Fe₂SnSi₃ (space group I4mm) by AM05 (remark: doubtful: it includes the strain energy of another functional's geometry) → energy of mixing ΔE_mix (reference states: FeSi₂ and FeSn₂, both in space group P4/mmm) 109.9 meV per atom